Simulation summary

Compound & Symmetry & System & Theory & Remark & Lowest optical phonon at the zone centre (negative if imaginary) [cm⁻¹] \\
\hline
MoReS₄ & - & two-dimensional crystal, +1% uniaxial strain along a shortest lattice vector & MACE-MPA-0 (machine-learned potential) & - & 123.5 \\
Re & P6₃/mmc & +3% uniaxial strain along [0001], other dimensions held & PET-MAD-S 1.6 (machine-learned potential) & - & 76.50 \\
TiMo₂NbO₈ & Pmmm & - & PET-OMat-S (machine-learned potential) & doubtful: it relaxed to a cell whose proportions differ from the given one's by over 8% & -154.0 \\
ordered NiGe₀.₂₅Si₀.₇₅ & Pm & - & PBEsol & - & 137.7 \\
C15 ZrW₂ & - & -3.6% biaxial strain in the (001) plane & r2SCAN & - & 140.1 \\
SnO₂ & P6₃mc & +3% biaxial strain in the (0001) plane & PBE+D3(BJ) & - & 51.32 \\
hcp Hf & P63/mmc & +0.75% biaxial strain in the (10-10) plane & PET-OMAD-S (machine-learned potential) & - & 74.24 \\
YLuO3 & R-3c & - & PBE & - & -189.4 \\
SnSi₅Ge₆ & C2 & - & GFN1-xTB (tight binding) & - & 55.82 \\
SnSi₅ & P3m1 & +1% biaxial strain in the (0001) plane, other dimensions held & GFN1-xTB (tight binding) & - & 53.46 \\
tetragonal WSi2 & I4/mmm & -0.5% biaxial strain in the (001) plane & PET-OMat-S (machine-learned potential) & - & 260.5 \\
Sr2NCl & R-3m & - & PBE & - & 102.3 \\